Computed values

At the transition-state theory on rev-vdW-DF2//r2SCAN+rVV10 (no better than guessing on published processes) level, the initial uptake of tetrakis(tert-butoxo)hafnium after the inhibitor pyridine (100 Pa; a layer with a one-molecule gap in each cell wherever it stays) on bare Cu(111) versus amorphous Si3N4 with 4.3 NH2 and 4.3 NH per nm² (precursor at 10 Pa) (remark: this method missed its lab check on sticking probabilities; first steps on ideal surfaces, not a film's selectivity; one patch of a glass that a learned potential made; the slab has a lower form; this approach missed its lab check on selectivity; uptake on Cu(111) is rough) shows a decadic logarithm of the uptake rate ratio r(Cu(111))/r(Si3N4) at 150 °C of -2.0.